Relaxed structures from a DFT study of Si on Ge's site next to interstitial H in Ge (Fd-3m)

They can include metastable forms and reference structures, such as a clean host or a free molecule. Learned potentials proposed many of the starting structures, and made any amorphous part.

A periodic cell (Ge255HSi, charge +1), relaxed in HSE06:
257
Lattice="-11.372 11.372 11.372 11.372 -11.372 11.372 11.372 11.372 -11.372" pbc="T T T"
Ge 8.529 8.528 -8.528
Ge 7.107 7.108 -7.107
Ge 12.796 7.109 -7.105
Ge 9.949 9.951 -7.108
Ge 7.106 12.792 -7.105
Ge 8.527 5.686 -5.686
Ge 14.209 5.679 -5.676
Ge 5.686 8.531 -5.688
Ge 11.369 8.529 -5.685
Ge 8.529 11.371 -5.685
Ge 5.686 14.214 -5.684
Ge 7.107 4.265 -4.264
Ge 12.779 4.265 -4.264
Ge 4.266 7.109 -4.265
Ge 9.946 7.109 -4.266
Ge 7.106 9.951 -4.265
Ge 4.263 12.793 -4.264
H 17.745 4.99 -3.535
Ge 2.848 2.841 -2.84
Ge 8.527 2.842 -2.843
Ge 14.209 2.853 -2.85
Ge 5.686 5.685 -2.844
Ge 11.363 5.689 -2.84
Ge 2.845 8.53 -2.844
Ge 8.526 8.529 -2.844
Ge 5.685 11.372 -2.845
Ge 1.425 1.422 -1.42
Ge 7.107 1.421 -1.42
Ge 12.796 1.424 -1.419
Ge 4.266 4.264 -1.42
Ge 9.946 4.263 -1.42
Ge 15.595 4.271 -1.381
Ge 1.427 7.111 -1.418
Ge 7.107 7.104 -1.425
Ge 12.776 7.114 -1.415
Ge 4.265 9.951 -1.422
Ge 9.946 9.952 -1.425
Ge 7.106 12.793 -1.425
Ge 4.262 15.636 -1.424
Ge 1.42 18.479 -1.422
Ge 2.845 -0.001 0.003
Ge 8.529 0.001 0
Ge 14.215 0 -0.001
Ge 19.903 -0.003 0.006
Ge 0.002 2.84 0.006
Ge 5.686 2.841 0.002
Ge 11.369 2.843 0
Ge 17.064 2.853 0.006
Ge 2.845 5.685 0.001
Ge 8.526 5.685 0
Ge 14.182 5.704 0.033
Ge 0 8.528 -0.001
Ge 5.683 8.522 -0.007
Ge 11.361 8.535 0.006
Ge 2.84 11.371 -0.002
Ge 8.525 11.371 -0.005
Ge -0.001 14.214 -0.001
Ge 5.683 14.213 -0.005
Ge 2.841 17.057 -0.002
Ge 0.001 19.899 0.003
Ge 1.421 -1.421 1.422
Ge 7.106 -1.42 1.42
Ge 12.793 -1.421 1.422
Ge 18.478 -1.423 1.424
Ge -1.422 1.422 1.425
Ge 4.264 1.42 1.424
Ge 9.949 1.421 1.422
Ge 15.634 1.424 1.419
Ge 1.423 4.266 1.423
Ge 7.106 4.264 1.422
Ge 12.776 4.26 1.439
Ge 4.265 7.107 1.422
Ge 9.946 7.104 1.423
Ge 7.11 9.937 1.409
Ge 1.421 9.951 1.422
Ge -1.421 12.795 1.422
Ge 4.262 12.794 1.418
Ge 1.419 15.638 1.42
Ge -1.42 18.479 1.424
Ge 2.843 -2.844 2.843
Ge 8.531 -2.837 2.84
Ge 14.217 -2.84 2.842
Ge 0.001 -0.001 2.845
Ge 5.687 -0.002 2.847
Ge 11.373 0.002 2.842
Ge 17.059 0.003 2.841
Ge -2.841 2.84 2.85
Ge 2.843 2.842 2.844
Ge 8.528 2.844 2.842
Ge 14.215 2.844 2.846
Ge -0.004 5.685 2.841
Ge 5.684 5.685 2.843
Ge -2.844 8.529 2.845
Ge 2.84 8.527 2.842
Ge 8.525 8.524 2.842
Ge 5.678 11.349 2.82
Ge -0.002 11.371 2.842
Ge -2.844 14.215 2.842
Ge 2.837 14.212 2.84
Ge 0.002 17.057 2.847
Ge 11.362 5.688 2.852
Ge 7.125 12.753 4.224
Ge 12.797 -4.263 4.265
Ge 4.262 -1.424 4.267
Ge 9.95 -1.418 4.265
Ge 15.636 -1.419 4.263
Ge 1.421 1.423 4.264
Ge 7.106 1.424 4.264
Ge 12.793 1.421 4.266
Ge -1.421 4.266 4.267
Ge 4.263 4.265 4.264
Ge 9.945 4.263 4.27
Ge 15.635 4.263 4.269
Ge -4.263 7.109 4.268
Ge 1.418 7.107 4.263
Ge 7.106 7.104 4.264
Ge 12.792 7.104 4.269
Ge 4.262 9.947 4.265
Ge 9.957 9.94 4.258
Ge -1.421 9.951 4.266
Ge -4.263 12.798 4.269
Ge 1.417 12.794 4.265
Ge -1.424 15.638 4.264
Ge 4.259 15.649 4.25
Ge 5.649 14.146 5.617
Ge 14.22 -5.683 5.684
Ge 5.692 -2.837 5.696
Ge 11.374 -2.837 5.683
Ge 2.843 0.003 5.687
Ge 8.531 0.007 5.684
Ge 14.215 0.001 5.685
Ge 0 2.843 5.687
Ge 5.686 2.845 5.685
Ge 11.372 2.844 5.686
Ge -2.843 5.686 5.688
Ge 2.84 5.686 5.684
Ge 8.526 5.686 5.688
Ge 14.215 5.685 5.689
Ge -5.685 8.529 5.689
Ge -0.002 8.528 5.685
Ge 5.683 8.524 5.684
Ge 11.373 8.524 5.689
Ge -2.844 11.371 5.686
Ge 2.837 11.369 5.684
Ge 8.534 11.353 5.681
Ge -5.686 14.217 5.688
Ge -0.007 14.212 5.684
Ge 9.965 -4.259 7.121
Ge 4.224 -4.224 7.114
Ge 1.404 -1.405 7.103
Ge 7.106 -1.407 7.108
Ge 12.795 -1.42 7.109
Ge -1.427 1.426 7.106
Ge 4.263 1.426 7.106
Ge 9.951 1.424 7.109
Ge -4.265 4.265 7.108
Ge 1.421 4.266 7.107
Ge 7.107 4.265 7.108
Ge 12.793 4.264 7.109
Ge -7.104 7.104 7.108
Ge -1.422 7.108 7.108
Ge 4.262 7.105 7.107
Ge 9.95 7.104 7.109
Ge 1.419 9.949 7.109
Ge 7.109 9.939 7.105
Ge -4.264 9.951 7.109
Ge -7.105 12.793 7.109
Ge -1.424 12.792 7.109
Ge 4.259 12.779 7.121
Ge 11.387 -5.687 8.528
Ge 2.81 -2.811 8.547
Ge 8.519 -2.837 8.522
Ge -0.01 0.009 8.531
Ge 5.682 0.009 8.532
Ge 11.368 -0.002 8.528
Ge -2.846 2.845 8.529
Ge 2.843 2.846 8.528
Ge 8.529 2.845 8.529
Ge 14.212 2.841 8.529
Ge -5.685 5.685 8.529
Ge 0 5.687 8.527
Ge 5.687 5.686 8.528
Ge 11.372 5.685 8.53
Ge -8.522 8.522 8.531
Ge -2.841 8.531 8.529
Ge 2.841 8.527 8.528
Ge 8.53 8.524 8.532
Ge -5.685 11.372 8.53
Ge 0.001 11.375 8.528
Ge 5.687 11.356 8.528
Si 5.467 -5.468 8.747
Ge 1.42 1.426 9.947
Ge -1.422 4.266 9.947
Ge 4.268 4.265 9.947
Ge -4.265 7.109 9.948
Ge -7.108 9.951 9.95
Ge 9.965 -7.094 9.956
Ge 7.101 -4.225 9.99
Ge 4.258 -1.405 9.957
Ge 9.948 -1.424 9.953
Ge 7.109 1.426 9.952
Ge 12.79 1.42 9.95
Ge 9.95 4.265 9.951
Ge 1.42 7.107 9.95
Ge 7.107 7.105 9.953
Ge 4.261 9.944 9.954
Ge 9.95 9.947 9.952
Ge -1.421 9.953 9.951
Ge 7.094 12.779 9.956
Ge 8.519 -5.693 11.378
Ge 5.668 -2.811 11.404
Ge 2.836 0.011 11.378
Ge 8.528 0.002 11.372
Ge 0.001 2.846 11.367
Ge 5.687 2.846 11.372
Ge -2.842 5.689 11.367
Ge 2.85 5.688 11.365
Ge 8.531 5.686 11.374
Ge -5.685 8.53 11.37
Ge 0.001 8.532 11.37
Ge 5.687 8.527 11.374
Ge 7.106 -7.107 12.808
Ge 4.258 -4.258 12.81
Ge 9.948 -4.262 12.79
Ge 1.42 -1.421 12.794
Ge 7.111 -1.405 12.81
Ge -1.415 1.415 12.783
Ge 4.267 1.426 12.795
Ge -4.263 4.262 12.783
Ge 1.434 4.262 12.781
Ge 7.108 4.266 12.794
Ge -7.111 7.111 12.787
Ge -1.422 7.109 12.79
Ge 4.264 7.107 12.794
Ge 5.682 -5.683 14.224
Ge 2.836 -2.837 14.226
Ge 0 -0.001 14.214
Ge 5.683 0.009 14.224
Ge -2.838 2.838 14.197
Ge 2.848 2.846 14.214
Ge -5.685 5.685 14.199
Ge 0.022 5.693 14.192
Ge 5.687 5.687 14.215
Ge 4.267 -1.42 15.641
Ge 1.432 1.415 15.63
Ge -1.382 4.246 15.597
Ge 4.267 4.266 15.636
Ge -4.278 7.113 15.622
Ge -2.775 5.723 16.99
Ge 2.847 -0.001 17.061
Ge 0.018 2.838 17.053
Ge -4.01 4.01 18.225
Ge 1.434 -1.434 18.477
Ge -1.382 1.381 18.461
Ge 1.432 4.262 18.477
Ge 0.022 -0.023 19.908
Ge -2.775 2.774 19.938

A periodic cell (Ge255HSi, charge -1), relaxed in HSE06:
257
Lattice="-11.372 11.372 11.372 11.372 -11.372 11.372 11.372 11.372 -11.372" pbc="T T T"
Ge 12.837 9.897 -9.897
Ge 8.54 8.528 -8.528
Ge 14.04 8.355 -8.355
Ge 7.113 7.106 -7.106
Ge 9.952 9.977 -7.117
Ge 7.103 12.797 -7.105
Si 12.48 6.795 -6.795
H 11.567 5.883 -5.883
Ge 8.547 5.692 -5.692
Ge 14.269 5.671 -5.671
Ge 5.69 8.53 -5.686
Ge 11.356 8.583 -5.671
Ge 8.524 11.376 -5.686
Ge 7.115 4.273 -4.273
Ge 12.821 4.263 -4.263
Ge 4.267 7.107 -4.264
Ge 9.948 7.135 -4.263
Ge 7.107 9.951 -4.259
Ge 4.261 12.797 -4.263
Ge 11.377 5.692 -2.863
Ge 14.213 8.528 -2.855
Ge 2.841 2.837 -2.837
Ge 8.532 2.847 -2.847
Ge 14.208 2.83 -2.83
Ge 5.688 5.684 -2.843
Ge 2.844 8.529 -2.844
Ge 8.515 8.522 -2.83
Ge 5.684 11.375 -2.844
Ge 2.842 14.218 -2.84
Ge 1.425 1.411 -1.411
Ge 7.11 1.424 -1.424
Ge 12.795 1.411 -1.411
Ge 18.48 1.421 -1.421
Ge 4.265 4.262 -1.422
Ge 9.958 4.273 -1.431
Ge 15.636 4.259 -1.423
Ge 1.422 7.107 -1.422
Ge 7.096 7.11 -1.411
Ge 12.791 7.106 -1.429
Ge 4.263 9.953 -1.42
Ge 9.944 9.951 -1.422
Ge 7.106 12.795 -1.421
Ge 4.265 15.642 -1.422
Ge 1.422 18.481 -1.414
Ge 2.831 -0.022 0.022
Ge 8.523 -0.002 0.002
Ge 14.215 -0.007 0.007
Ge 19.903 0.001 -0.001
Ge 5.683 2.838 0.002
Ge 11.369 2.843 -0.003
Ge 17.06 2.845 0.001
Ge 2.843 5.685 0
Ge 8.528 5.684 -0.003
Ge 14.215 5.687 -0.005
Ge 0 8.53 -0.001
Ge 5.678 8.53 0.008
Ge 11.372 8.53 -0.005
Ge 2.843 11.375 0.001
Ge 8.53 11.375 0.001
Ge 5.686 14.218 -0.001
Ge 2.864 17.073 0.004
Ge 0.014 19.923 0.004
Ge 7.096 -1.422 1.422
Ge 12.794 -1.427 1.427
Ge 18.486 -1.424 1.424
Ge -1.417 1.422 1.42
Ge 4.263 1.411 1.422
Ge 9.948 1.422 1.419
Ge 15.638 1.421 1.422
Ge 1.423 4.262 1.421
Ge 7.107 4.262 1.42
Ge 12.793 4.265 1.418
Ge -1.419 7.108 1.423
Ge 4.258 7.108 1.427
Ge 9.95 7.107 1.418
Ge 15.635 7.106 1.419
Ge 12.792 9.95 1.419
Ge 1.42 9.953 1.422
Ge 7.106 9.953 1.422
Ge 4.261 12.801 1.424
Ge 1.431 15.639 1.395
Ge 4.211 18.524 1.474
Ge 8.523 -2.842 2.842
Ge 14.216 -2.847 2.847
Ge 0.014 -0.004 2.821
Ge 11.37 0 2.842
Ge 17.06 -0.001 2.842
Ge -2.841 2.84 2.844
Ge 2.843 2.838 2.842
Ge 8.522 2.837 2.845
Ge 14.215 2.844 2.841
Ge 0.001 5.685 2.843
Ge 5.685 5.685 2.842
Ge 11.369 5.684 2.841
Ge -2.843 8.531 2.843
Ge 2.838 8.531 2.847
Ge 8.529 8.529 2.841
Ge 14.21 8.525 2.841
Ge 0 11.377 2.842
Ge 5.684 11.375 2.842
Ge 2.841 14.226 2.844
Ge -0.016 17.043 2.789
Ge 5.664 -0.021 2.854
Ge 4.211 -1.475 4.22
Ge -1.424 15.635 4.237
Ge 7.099 -4.263 4.263
Ge 12.793 -4.267 4.267
Ge 9.948 -1.421 4.262
Ge 15.638 -1.422 4.265
Ge 1.422 1.414 4.263
Ge 7.096 1.411 4.26
Ge 12.793 1.422 4.263
Ge -1.42 4.263 4.265
Ge 4.264 4.262 4.262
Ge 9.947 4.261 4.262
Ge 15.634 4.267 4.264
Ge -4.265 7.109 4.264
Ge 1.418 7.108 4.267
Ge 7.107 7.107 4.263
Ge 12.79 7.105 4.264
Ge 9.953 9.949 4.264
Ge -1.422 9.954 4.264
Ge 4.263 9.953 4.266
Ge 1.419 12.8 4.266
Ge 7.11 12.79 4.267
Ge 4.29 15.64 4.254
Ge 8.525 -5.683 5.682
Ge 14.216 -5.689 5.688
Ge 5.681 -2.821 5.67
Ge 11.37 -2.843 5.684
Ge 2.864 -0.004 5.671
Ge 8.529 0.003 5.685
Ge 14.215 0.001 5.685
Ge 0.003 2.839 5.683
Ge 5.688 2.843 5.685
Ge 11.373 2.845 5.686
Ge 17.055 2.847 5.686
Ge -2.842 5.686 5.685
Ge 2.843 5.685 5.684
Ge 8.53 5.687 5.686
Ge 14.215 5.688 5.687
Ge -5.687 8.53 5.687
Ge -0.003 8.531 5.688
Ge 5.686 8.53 5.685
Ge 11.373 8.529 5.687
Ge -2.844 11.375 5.688
Ge 2.843 11.377 5.685
Ge 8.532 11.369 5.686
Ge -5.684 14.215 5.688
Ge 0.005 14.235 5.68
Ge 5.689 14.211 5.685
Ge 7.108 -7.107 7.107
Ge 12.795 -7.111 7.111
Ge 4.29 -4.254 7.104
Ge 9.948 -4.265 7.105
Ge 1.43 -1.395 7.105
Ge 7.107 -1.42 7.102
Ge 12.793 -1.423 7.105
Ge -1.422 1.422 7.107
Ge 4.265 1.422 7.102
Ge 9.95 1.423 7.105
Ge -4.264 4.267 7.107
Ge 1.421 4.263 7.105
Ge 7.108 4.265 7.105
Ge 12.793 4.266 7.109
Ge -7.108 7.11 7.11
Ge -1.425 7.11 7.11
Ge 4.262 7.108 7.105
Ge 9.952 7.107 7.109
Ge 7.11 9.948 7.109
Ge -4.265 9.952 7.11
Ge 1.421 9.954 7.107
Ge -7.107 12.794 7.11
Ge -1.414 12.803 7.099
Ge 4.264 12.795 7.113
Ge 8.529 -8.528 8.528
Ge 5.689 -5.685 8.533
Ge 11.372 -5.685 8.527
Ge 8.525 -2.844 8.526
Ge -0.001 0.004 8.533
Ge 5.686 0 8.526
Ge 11.371 -0.003 8.525
Ge -2.843 2.844 8.528
Ge 2.842 2.84 8.526
Ge 8.529 2.844 8.528
Ge -5.684 5.687 8.529
Ge 0.001 5.686 8.527
Ge 5.683 5.686 8.525
Ge 11.375 5.689 8.532
Ge -8.529 8.53 8.534
Ge -2.85 8.527 8.535
Ge 2.843 8.531 8.528
Ge 8.531 8.528 8.532
Ge -5.689 11.37 8.534
Ge -0.003 11.375 8.529
Ge 5.688 11.371 8.527
Ge 9.952 -7.107 9.949
Ge 4.261 -1.424 9.943
Ge 9.949 -1.424 9.947
Ge 7.106 1.421 9.949
Ge 12.79 1.418 9.947
Ge -1.422 4.267 9.949
Ge 4.261 4.263 9.947
Ge 9.95 4.265 9.95
Ge 1.421 7.109 9.95
Ge 7.103 7.105 9.948
Ge 7.11 -4.267 9.954
Ge 1.418 1.425 9.954
Ge -4.276 7.112 9.961
Ge -7.109 9.95 9.961
Ge -1.424 9.952 9.95
Ge 4.266 9.95 9.951
Ge 9.955 9.952 9.95
Ge 11.372 -8.529 11.369
Ge 8.532 -5.686 11.374
Ge 5.684 -2.842 11.369
Ge 2.843 -0.001 11.369
Ge 8.53 -0.001 11.369
Ge -0.001 2.847 11.375
Ge 5.684 2.844 11.369
Ge 11.372 2.839 11.368
Ge -2.843 5.687 11.369
Ge 2.843 5.687 11.371
Ge 8.524 5.686 11.368
Ge -5.708 8.518 11.393
Ge -0.002 8.53 11.372
Ge 5.688 8.53 11.373
Ge 7.11 -7.109 12.796
Ge 7.106 -1.422 12.791
Ge -1.423 1.425 12.796
Ge 4.263 1.42 12.791
Ge 9.944 1.422 12.793
Ge -4.265 4.27 12.792
Ge 1.421 4.267 12.795
Ge 7.107 4.259 12.793
Ge -1.424 7.11 12.793
Ge 4.266 7.107 12.794
Ge 9.953 7.117 12.767
Ge 5.686 -5.685 14.214
Ge 0 0.001 14.214
Ge 5.678 -0.008 14.214
Ge -2.847 2.846 14.216
Ge 2.844 2.844 14.215
Ge 8.515 2.83 14.222
Ge -5.691 5.701 14.193
Ge -0.002 5.688 14.215
Ge 5.69 5.686 14.214
Ge 4.258 -1.427 15.636
Ge 1.422 1.422 15.636
Ge 7.096 1.411 15.634
Ge -1.424 4.267 15.636
Ge 4.267 4.264 15.636
Ge 2.843 0 17.059
Ge 0 2.845 17.057
Ge 1.423 -1.422 18.482
Ge -1.42 1.423 18.479
Ge 0 0.003 19.901

A periodic cell (Ge255HSi, charge +1), relaxed in r2SCAN:
257
Lattice="-11.3521 11.3521 11.3521 11.3521 -11.3521 11.3521 11.3521 11.3521 -11.3521" pbc="T T T"
Ge 8.514 8.514 -8.513
Ge 7.094 7.096 -7.095
Ge 12.774 7.097 -7.092
Ge 9.931 9.934 -7.095
Ge 7.093 12.77 -7.092
Ge 8.511 5.676 -5.676
Ge 14.184 5.669 -5.666
Ge 5.676 8.516 -5.678
Ge 11.349 8.514 -5.675
Ge 8.513 11.352 -5.675
Ge 5.675 14.19 -5.674
Ge 7.094 4.258 -4.256
Ge 12.756 4.258 -4.256
Ge 4.258 7.097 -4.257
Ge 9.928 7.096 -4.258
Ge 7.093 9.934 -4.257
Ge 4.255 12.771 -4.256
Ge 2.842 2.837 -2.835
Ge 8.511 2.838 -2.838
Ge 14.184 2.848 -2.844
Ge 5.675 5.675 -2.839
Ge 11.343 5.679 -2.834
Ge 2.839 8.516 -2.839
Ge 8.51 8.514 -2.839
Ge 5.674 11.352 -2.839
Ge 1.422 1.42 -1.417
Ge 7.094 1.419 -1.417
Ge 12.773 1.421 -1.416
Ge 4.258 4.257 -1.417
Ge 9.928 4.256 -1.417
Ge 15.568 4.265 -1.379
Ge 1.425 7.098 -1.416
Ge 7.094 7.092 -1.422
Ge 12.753 7.102 -1.412
Ge 4.257 9.934 -1.419
Ge 9.928 9.934 -1.422
Ge 7.093 12.771 -1.422
Ge 4.254 15.609 -1.421
Ge 1.417 18.447 -1.419
Ge 2.839 -0.001 0.003
Ge 8.514 0.001 0
Ge 14.19 0 0
Ge 19.868 -0.002 0.006
Ge 0.002 2.836 0.006
Ge 5.675 2.836 0.003
Ge 11.349 2.839 0
Ge 17.034 2.848 0.006
Ge 2.839 5.675 0.002
Ge 8.51 5.675 0
Ge 14.156 5.694 0.034
Ge -0.001 8.513 -0.001
Ge 5.673 8.507 -0.007
Ge 11.34 8.521 0.007
Ge 2.834 11.351 -0.001
Ge 8.51 11.351 -0.005
Ge -0.002 14.19 0
Ge 5.672 14.189 -0.004
Ge 2.836 17.027 -0.002
Ge 0 19.865 0.003
Ge 1.418 -1.419 1.42
Ge 7.093 -1.417 1.418
Ge 12.77 -1.418 1.42
Ge 18.445 -1.421 1.421
Ge -1.42 1.42 1.423
Ge 4.256 1.418 1.422
Ge 9.931 1.419 1.42
Ge 15.606 1.421 1.416
Ge 1.42 4.259 1.421
Ge 7.093 4.257 1.42
Ge 12.753 4.253 1.437
Ge 4.257 7.095 1.42
Ge 9.928 7.092 1.421
Ge 1.418 9.934 1.42
Ge 7.097 9.921 1.407
Ge -1.419 12.772 1.42
Ge 4.254 12.772 1.416
Ge 1.417 15.611 1.418
Ge -1.418 18.447 1.422
Ge 2.838 -2.839 2.838
Ge 8.515 -2.832 2.836
Ge 14.191 -2.835 2.838
Ge 0 -0.001 2.84
Ge 5.676 -0.002 2.842
Ge 11.352 0.002 2.837
Ge 17.028 0.004 2.837
Ge -2.836 2.836 2.846
Ge 2.838 2.838 2.839
Ge 8.513 2.839 2.838
Ge 14.19 2.839 2.841
Ge -0.004 5.675 2.837
Ge 5.674 5.675 2.838
Ge 11.342 5.679 2.848
Ge -2.839 8.514 2.841
Ge 2.834 8.512 2.837
Ge 8.51 8.509 2.837
Ge 5.667 11.329 2.816
Ge -0.003 11.351 2.837
Ge -2.84 14.191 2.838
Ge 2.831 14.188 2.836
Ge 0.001 17.027 2.842
Ge 7.112 12.731 4.217
Ge 4.252 15.622 4.244
Ge 12.774 -4.255 4.258
Ge 4.254 -1.422 4.26
Ge 9.932 -1.415 4.258
Ge 15.608 -1.416 4.256
Ge 1.418 1.42 4.257
Ge 7.093 1.422 4.257
Ge 12.77 1.419 4.259
Ge -1.419 4.258 4.26
Ge 4.255 4.258 4.257
Ge 9.927 4.256 4.263
Ge 15.607 4.256 4.262
Ge -4.256 7.096 4.262
Ge 1.415 7.095 4.256
Ge 7.093 7.092 4.258
Ge 12.769 7.092 4.262
Ge -1.419 9.934 4.258
Ge 4.254 9.93 4.258
Ge 9.939 9.922 4.251
Ge -4.256 12.776 4.262
Ge 1.414 12.772 4.258
Ge -1.422 15.61 4.257
Ge 5.641 14.123 5.609
Ge 14.194 -5.673 5.675
Ge 5.682 -2.832 5.686
Ge 11.354 -2.832 5.674
Ge 2.838 0.003 5.677
Ge 8.516 0.007 5.674
Ge 14.19 0.001 5.676
Ge 0 2.838 5.677
Ge 5.675 2.84 5.676
Ge 11.352 2.839 5.677
Ge -2.838 5.676 5.679
Ge 2.835 5.676 5.674
Ge 8.511 5.676 5.679
Ge 14.189 5.675 5.679
Ge -5.675 8.514 5.679
Ge -0.002 8.514 5.676
Ge 5.672 8.509 5.675
Ge 11.352 8.509 5.68
Ge 8.518 11.333 5.671
Ge -2.84 11.352 5.677
Ge 2.831 11.35 5.674
Ge -5.677 14.193 5.679
Ge -0.008 14.188 5.674
Ge 9.946 -4.252 7.108
Ge 4.216 -4.217 7.103
Ge 1.401 -1.402 7.091
Ge 7.094 -1.404 7.096
Ge 12.772 -1.417 7.097
Ge -1.425 1.424 7.094
Ge 4.255 1.423 7.094
Ge 9.933 1.422 7.097
Ge -4.258 4.258 7.096
Ge 1.418 4.259 7.095
Ge 7.094 4.258 7.096
Ge 12.77 4.257 7.097
Ge -7.092 7.092 7.096
Ge -1.42 7.096 7.096
Ge 4.254 7.093 7.095
Ge 9.932 7.092 7.097
Ge -4.257 9.934 7.097
Ge 1.416 9.931 7.097
Ge 7.096 9.923 7.093
Ge -7.093 12.771 7.097
Ge -1.423 12.77 7.097
Ge 4.252 12.758 7.109
H 6.367 -6.368 7.822
Ge 11.367 -5.677 8.513
Ge 2.804 -2.805 8.532
Ge 8.504 -2.832 8.508
Ge -0.01 0.01 8.517
Ge 5.672 0.009 8.518
Ge 11.348 -0.002 8.513
Ge -2.841 2.841 8.514
Ge 2.837 2.841 8.513
Ge 8.514 2.84 8.514
Ge 14.187 2.836 8.514
Ge -5.676 5.675 8.514
Ge -0.001 5.677 8.513
Ge 5.676 5.676 8.513
Ge 11.351 5.675 8.516
Ge -8.508 8.507 8.517
Ge -2.837 8.516 8.514
Ge 2.836 8.512 8.513
Ge 8.515 8.509 8.517
Ge 5.676 11.337 8.514
Ge -5.675 11.352 8.516
Ge 0.001 11.356 8.513
Si 5.455 -5.456 8.734
Ge 9.946 -7.082 9.938
Ge 4.25 -1.402 9.94
Ge 9.93 -1.422 9.936
Ge 1.417 1.424 9.93
Ge 7.096 1.423 9.935
Ge 12.767 1.418 9.933
Ge -1.42 4.259 9.93
Ge 4.26 4.257 9.93
Ge 9.932 4.258 9.935
Ge -4.258 7.097 9.931
Ge 1.417 7.095 9.933
Ge 7.094 7.093 9.936
Ge -7.096 9.934 9.933
Ge -1.418 9.936 9.934
Ge 4.253 9.927 9.937
Ge 9.932 9.93 9.936
Ge 7.081 12.758 9.938
Ge 7.087 -4.217 9.973
Ge 0 2.841 11.348
Ge -2.837 5.679 11.348
Ge 2.844 5.679 11.346
Ge 8.504 -5.683 11.358
Ge 5.657 -2.805 11.386
Ge 2.831 0.011 11.359
Ge 8.513 0.003 11.352
Ge 5.677 2.841 11.352
Ge 8.515 5.676 11.355
Ge -5.676 8.516 11.35
Ge 0 8.517 11.351
Ge 5.676 8.512 11.354
Ge 7.093 -7.094 12.786
Ge 4.25 -4.25 12.789
Ge 9.93 -4.255 12.768
Ge 1.417 -1.418 12.772
Ge 7.099 -1.402 12.789
Ge -1.413 1.413 12.76
Ge 4.259 1.424 12.773
Ge -4.256 4.255 12.761
Ge 1.431 4.254 12.759
Ge 7.095 4.259 12.772
Ge -7.099 7.098 12.765
Ge -1.42 7.097 12.768
Ge 4.257 7.095 12.773
Ge 5.672 -5.673 14.199
Ge 2.831 -2.831 14.202
Ge 0 -0.001 14.19
Ge 5.673 0.01 14.2
Ge -2.834 2.833 14.172
Ge 2.842 2.841 14.189
Ge -5.676 5.675 14.175
Ge 0.022 5.684 14.168
Ge 5.677 5.677 14.19
Ge 4.259 -1.418 15.614
Ge 1.429 1.413 15.603
Ge -1.38 4.239 15.569
Ge 4.259 4.259 15.61
Ge -4.271 7.1 15.596
Ge 2.842 -0.001 17.032
Ge 0.018 2.833 17.023
Ge -2.772 5.711 16.961
Ge -4.005 4.004 18.194
Ge 1.431 -1.431 18.445
Ge -1.379 1.379 18.429
Ge 1.429 4.255 18.445
Ge 0.022 -0.023 19.874
Ge -2.772 2.771 19.901
